CoAg in R-3m by PBE → lattice parameter along the a axis 2.711 Å, length of lattice vector c 13.72 Å, crystal density 9.516 g/cc, average nearest-neighbor distance 2.711 Å, shortest interatomic distance 2.711 Å